Simulation summary

When the (1 0 0) surface of SrAu2ZnGa intermetallic in #119 (t_film = 10.7 Å) is calculated with HSE06, the DOS near EF (about ±0.2 eV) is 0.455 states/eV per atom.